Calculated properties

With r²SCAN, we obtain for Al4Cu3Ir4Mo(100) surface (C2, No. 5) (4.1 Å film) a computed E_gap of 0.00 eV.
Calculations on a sheet of YFBr2 (P63/mmc) (2 layers) with HSE06+D3 yield a computed E_gap of 5.20 eV.